First-principles data

## ilmenite-type ZnSiO3
HSE results
computed minimum vertical gap between the valence and conduction bands: 6.17 eV

## CaAl2P2 (P63/mmc)
HSE results
computed minimum vertical gap between the valence and conduction bands: 2.47 eV

## Cs4Na2Gd2H3F9 (Pm-3m)
HSE results
computed minimum vertical gap between the valence and conduction bands: 4.52 eV

## BeSiO3 (R-3c)
HSE results
computed minimum vertical gap between the valence and conduction bands: 8.25 eV
D_calc: 3.91 g/cm3
formation energy ΔEcp relative to the most competing phases: 282 meV per atom

## MgRe2N4 (Pbcn)
HSE results
computed minimum vertical gap between the valence and conduction bands: 1.56 eV
computed electronic band gap Eg with SOC included: 0.89 eV

## TlSbSi2Se6 (C2/c)
HSE results
computed minimum vertical gap between the valence and conduction bands: 2.14 eV
computed electronic band gap Eg with SOC included: 1.95 eV

## TaV3O10 (P4)
r²SCAN results
computed minimum vertical gap between the valence and conduction bands: 1.77 eV

## Ba2FeS4 (Pnma)
HSE06+D3 results
computed minimum vertical gap between the valence and conduction bands: 0.70 eV
D_calc: 4.43 g/cm3
formation energy ΔEcp relative to the most competing phases: 87 meV per atom

## Cs2Cd3S4 (Ibam)
r²SCAN results
computed minimum vertical gap between the valence and conduction bands: 2.39 eV

## ZnI2 (Ibam)
HSE06+D3 results
computed minimum vertical gap between the valence and conduction bands: 4.12 eV
D_calc: 4.93 g/cm3
formation energy ΔEcp relative to the most competing phases: 30 meV per atom
expt.: ZnI2 (I41/acd): band gap 4.75 eV, density 4.736 g/cm³ (298 K)

## ordered Sr0.75Ca0.25O2 (P4/mmm)
HSE results
computed minimum vertical gap between the valence and conduction bands: 4.74 eV
computed electronic band gap Eg with SOC included: 4.72 eV

## CrSnSbO6 (P42nm)
HSE results
computed minimum vertical gap between the valence and conduction bands: 3.73 eV

## ZnGeO3 (C2/c)
r²SCAN results
computed minimum vertical gap between the valence and conduction bands: 2.99 eV

## NaSbO2(OH)2 (C2/m)
HSE results
computed minimum vertical gap between the valence and conduction bands: 4.70 eV

## ordered K0.5Li0.5Ba0.5Sr0.5H3 (F-43m)
HSE results
computed minimum vertical gap between the valence and conduction bands: 3.55 eV

## Sc2Hf2O7 (C2221)
HSE results
computed minimum vertical gap between the valence and conduction bands: 5.09 eV
D_calc: 7.11 g/cm3
formation energy ΔEcp relative to the most competing phases: 148 meV per atom